DFT results

Compound & Space group & Functional & Result \\
\hline
RuPt$_{2}$Li & P4/mmm & PET-OMAD-S (machine-learned potential) & shear modulus (Hill average) 88.92 GPa; Young's modulus (Hill average) 216.5 GPa; elastic constant C11 365.6 GPa; elastic constant C12 47.31 GPa; elastic constant C13 71.75 GPa; elastic constant C33 138.3 GPa \\
Rb$_{2}$Cd$_{2}$SSe$_{2}$ & C2/m & PET-OMAD-S (machine-learned potential) & shear modulus (Hill average) 9.06 GPa; Young's modulus (Hill average) 23.78 GPa; Poisson's ratio (Hill average) 0.312; longitudinal speed of sound in a polycrystal 2.704 km/s; transverse speed of sound in a polycrystal 1.413 km/s; elastic Debye temperature 150.4 K \\
CdZn$_{3}$Te$_{2}$S$_{2}$ & Amm2 & Stillinger-Weber (force field) & shear modulus (Hill average) 31.53 GPa; Young's modulus (Hill average) 83.22 GPa; highest zone-centre vibration of the computed cell 419.8 cm⁻¹; energy of mixing from CdZn3S4 and CdZn3Te4 in the Amm2 structure 42.60 meV/atom; Poisson's ratio (Hill average) 0.320; longitudinal speed of sound in a polycrystal 4.800 km/s \\
ordered Cs$_{1.5}$Rb$_{0.5}$Te & P-4m2 & PET-OMAD-S (machine-learned potential) & shear modulus (Hill average) 4.27 GPa; Young's modulus (Hill average) 11.35 GPa; elastic constant C11 15.70 GPa; elastic constant C12 9.17 GPa; elastic constant C13 7.96 GPa; elastic constant C33 17.90 GPa \\